Computed values

We ran HSE06 on holes in NaNdS2 (space group R-3m) and found that its Seebeck coefficient S at T = 900 K and doping concentration 1e+18 cm⁻³ is 785 uV/K, its Seebeck coefficient S at T = 900 K and doping concentration 1e+19 cm⁻³ is 586 uV/K, its Seebeck coefficient S at T = 900 K and doping concentration 1e+20 cm⁻³ is 389 uV/K and its Seebeck coefficient S at T = 900 K and doping concentration 1e+21 cm⁻³ is 200 uV/K. We ran r2SCAN+SOC on hole carriers in Zn4Cu2Sr9O14 (space group C2/m, No. 12) (remark: The holes are so heavy that they may hop rather than move in bands, which the calculation assumes) and found that its Seebeck coefficient S at T = 900 K and doping concentration 1e+18 cm⁻³ is 819 uV/K, its Seebeck coefficient S at T = 900 K and doping concentration 1e+19 cm⁻³ is 621 uV/K, its Seebeck coefficient S at T = 900 K and doping concentration 1e+20 cm⁻³ is 423 uV/K and its Seebeck coefficient S at T = 900 K and doping concentration 1e+21 cm⁻³ is 228 uV/K. We ran r2SCAN on CoFeLaC2 (space group I-4m2, No. 119) and found that its resistivity ρa at T = 300 K is 20 micro-ohm cm and its ρc(300 K) is 16 micro-ohm cm. When BaMn(CO3)F2 (space group P63/m) (at 300 K) is calculated with r2SCAN+U, the frequency at which the normalised accumulated lattice thermal conductivity for 100 nm crystallites reaches 50% is 62 cm⁻¹ and the frequency at which the normalised accumulated lattice thermal conductivity for 100 nm crystallites reaches 90% is 273 cm⁻¹. When CuCs2Br4 (space group Pnma, No. 62) is calculated with r2SCAN+rVV10 and HSE06, the static relative permittivity is 6.7. When hole carriers in SrAsF7 (space group P-1, No. 2) is calculated with HSE06+SOC, the Seebeck coefficient S at T = 900 K and doping concentration 1e+18 cm⁻³ is 777 uV/K, the Seebeck coefficient S at T = 900 K and doping concentration 1e+19 cm⁻³ is 578 uV/K, the Seebeck coefficient S at T = 900 K and doping concentration 1e+20 cm⁻³ is 380 uV/K and the Seebeck coefficient S at T = 900 K and doping concentration 1e+21 cm⁻³ is 183 uV/K. When Mg3PtO8B2 (space group C2/m, No. 12) (at 600 K) is calculated with r2SCAN, the lattice thermal conductivity κL of an individual 100 nm crystallite along the a axis is 2.9 W/(m K), the lattice contribution to the thermal conductivity along b within one grain of size 100 nm is 14 W/(m K) and the lattice contribution to the thermal conductivity along c within one grain of size 100 nm is 6.8 W/(m K). We ran r2SCAN+SOC on hole carriers in PtGeSe (space group Pca2_1, No. 29) (remark: The undoped crystal's own electrons and holes change the coefficient by 10 μV/K or more up to 10¹⁸ per cm³ at 600 K and up to 10¹⁹ at 900 K, and the second set's often at heavier doping and lower temperature too. Those values, of which some even have their sign reversed, hang on the gap, and on giving electrons and holes the same relaxation time. r2SCAN usually makes a gap too narrow. HSE06 gives these bands a gap of 0.86 eV) and found that its Seebeck coefficient S at T = 900 K and doping concentration 1e+18 cm⁻³ is -5 uV/K, its Seebeck coefficient S at T = 900 K and doping concentration 1e+19 cm⁻³ is 422 uV/K, its Seebeck coefficient S at T = 900 K and doping concentration 1e+20 cm⁻³ is 318 uV/K and its Seebeck coefficient S at T = 900 K and doping concentration 1e+21 cm⁻³ is 141 uV/K. We ran r2SCAN on MgTe2O5 (space group Pbcn, No. 60) and found that its static relative permittivity is 14.6. When MgTe2O5 (Pbcn) is measured, the static permittivity is 10.5 (ceramic, at 5.3 GHz). When the Mg 2p level in GaPdMgSc (space group F-43m, No. 216) (reference: magnesium, in space group 194) is calculated with r2SCAN, the EB referred to the Fermi level is 49.03 eV, the shift in binding energy is -0.47 eV, the initial-state term of the binding energy shift ΔEB is -0.82 eV and the core-hole screening contribution to the binding energy shift is 0.35 eV. When CsMoO11N3 (space group C2, No. 5) is calculated with r2SCAN, the refractive index for light polarized along the b axis is 1.539, the index of refraction (polarization at polar angle 86° from z, azimuth 0° from x) is 1.551 and the index of refraction (polarization at polar angle 4° from z, azimuth 180° from x) is 1.648. We ran HSE06 on the Hf 4f7/2 level in ordered Hf0.75Zr0.25O2 (space group P1, No. 1) and found that its electron binding energy with the valence band edge Ev taken as zero is 13.65 eV. When TaSe3 (space group P2_1/m, No. 11) is calculated with r2SCAN+rVV10, the formation energy per atom is -0.75 eV atom⁻¹. When Au2Y (space group I4/mmm, No. 139) is calculated with r2SCAN, the single-axis rms displacement u_rms (Y, 298 K) is 0.080 Å and the single-axis rms displacement u_rms (Au, 298 K) is 0.098 Å. When Zn3Se2S (space group Cc, No. 9) is calculated with r2SCAN (remark: signs depend on the cell's orientation), the d31 is 0.3 pC/N, the d32 is 0.3 pC/N, the d33 is -0.5 pC/N and the d35 is 0.0 pC/N. We ran r2SCAN on In5IrLa (space group P4/mmm, No. 123) and found that its unscreened plasma energy ħω_pl is 4.7 eV, its rms Fermi velocity is 0.81 ×10⁶ m/s, its total DOS at the Fermi level (both spins) is 0.32 per eV per atom, its λ is 0.29, its transport EPC parameter is 0.29 and its phonon energy at which the cumulative transport electron-phonon coupling reaches half its total is 11 meV.